{"compound": "non-crystalline Ga-Zn oxide of metal composition Ga:Zn = 5:1", "system": "mean spectrum of 8 random O atoms, defect-free, quenched sample 2, 1 eV broadening, energy scale calibrated to ZnO's measured peak", "method": "r2SCAN with a full core hole", "remark": "not checked against measurements; a learned potential made the glass", "absorption cross-section at the only O K-edge peak [Mb]": 1.11}
{"compound": "AlN(0001) covered with H", "system": "neutral P atom on N's site, H on three top atoms in four, 1.00 nm² cell", "method": "r2SCAN+rVV10", "remark": "includes a rearrangement of the surface; charges from the smooth valence density", "Bader charge of the P atom (in the second atomic layer) [e]": -2.15}